First-principles data

Crystal	Space group	Case	Functional	Calculated VBM–CBM gap [eV]
Ca0.375Y0.625VO3	Pnma, orthorhombic	random solid solution	HSE06	1.36